First-principles data

[r2SCAN+rVV10] F₂ on O-terminated TiN(111), with a full O layer occupying the next N layer's sites, associative (non-dissociative) adsorption at 1.08 nm⁻² (remark: a lower site may have been missed; an idealized termination; at best metastable, as a reacted form is lower in r2SCAN+rVV10): Bader charge on the adsorbate (net, positive for electron loss) = -0.06 e, Φ(with adsorbate) − Φ(without adsorbate) = 0.18 eV
[r2SCAN+rVV10] H₂S on Ge(110) terminated by one H atom per surface Ge atom, associative (non-dissociative) adsorption at 0.74 nm⁻²: Bader charge on the adsorbate (net, positive for electron loss) = 0.00 e, adsorption-induced change in vacuum level, ΔE_vac = -0.01 eV
[rev-vdW-DF2] surface-bound CH₂C(CH)N on (101̄1)-oriented hexagonal MoSi₂ with silicon termination: Bader charge on the adsorbate (net) = -2.46 e, adsorption-induced work function shift Δφ for a surface area of 1.07 nm² per adsorbate = -0.33 eV, top harmonic vibrational frequency of the adsorbed species = 3044 cm⁻¹
[rev-vdW-DF2] CH₃C(C)CH₃ on Rh(111): Bader charge on the adsorbate (net) = -0.23 e, adsorption-induced work function shift Δφ for a surface area of 1.01 nm² per adsorbate = -0.68 eV, top harmonic vibrational frequency of the adsorbed species = 2994 cm⁻¹
[r2SCAN+rVV10] H₂Se on the bare molybdenum (110) surface, associative (non-dissociative) adsorption at 0.89 nm⁻² (remark: at best metastable, as a reacted form is lower in r2SCAN+rVV10): Bader charge on the adsorbate (net, positive for electron loss) = -0.15 e, Φ(with adsorbate) − Φ(without adsorbate) = -0.59 eV
[r2SCAN+rVV10] Mo(NMe2)4 adsorbed on Ru(0001), with a quarter layer of O in hcp hollows (2×2), associative (non-dissociative) adsorption at 0.99 nm⁻² (remark: partly dissociated, with a bond stretched by over 18%): Bader charge on the adsorbate (net, positive for electron loss) = 0.41 e, Φ(with adsorbate) − Φ(without adsorbate) = -1.99 eV
[r2SCAN+rVV10] pyrrole adsorbed on bare Co(0001), associative (non-dissociative) adsorption at 1.19 nm⁻²: Bader charge on the adsorbate (net, positive for electron loss) = -0.41 e, Φ(with adsorbate) − Φ(without adsorbate) = -1.56 eV, adsorbate magnetic moment, Hirshfeld spin analysis, magnitude = 0.26 μ_B
[rev-vdW-DF2] CH₃NC(CH₃)NCH₂ adsorbate on the Al₃Sc(111) slab with mixed Al–Sc termination and a pre-existing N adlayer of 12.1 atoms/nm², supercell area of 1.16 nm² (remark: the surface itself rearranges; the layer has a lower arrangement that the search missed; may include a further rebuilding of the surface): Bader charge on the adsorbate (net) = -1.59 e, change in surface work function after adsorption = -1.75 eV, top harmonic vibrational frequency of the adsorbed species = 3047 cm⁻¹